Calculated properties

HSE06 run on hafnium titanium sulfide (HfTiS6), freestanding sheet (remark: doubtful: it includes the strain energy of another functional's geometry) finished: E_mix (reference: HfS3 and TiS3 sheets of the same type) = 11.84 meV/atom